Calculated properties

Task: estimate the DFT-PBEsol result for ZrO2 + 3.12 at.% Ti (cation basis), orthorhombic Pbca, antipolar (zero stress, one Zr31TiO64 special quasirandom structure (SQS)) (remark: not checked against measurements).
Answer: energy relative to the polar Pca21 phase -10.1 meV per formula unit

Q: What does DFT-r2SCAN give for monoclinic (P21/c) HfO2 with Gd on 6.25% of the cation sites and Nb on 6.25% of the cation sites (stress-free, one quasi-random Hf28Gd2Nb2O64 cell) (remark: not checked against measurements)?
A: The energy relative to the polar Pca21 phase is -49.9 meV per formula unit.

Task: estimate the DFT-r2SCAN result for antipolar orthorhombic (Pbca) Hf0.5Zr0.5O2 with W on 6.25% of the cation sites and compensating vacancies on 3.12% of the cation sites (stress-free, one quasi-random Zr15Hf14W2O64 cell) (remark: not checked against measurements).
Answer: energy relative to the polar Pca21 phase 2.6 meV per formula unit

Task: estimate the r2SCAN+rVV10 result for Hf0.5Zr0.5O2 + 25 at.% Ce (cation basis), orthorhombic Pbca, antipolar (zero stress, one Hf12Zr12Ce8O64 special quasirandom structure (SQS)) (remark: not checked against measurements).
Answer: energy relative to the polar Pca21 phase -0.9 meV per formula unit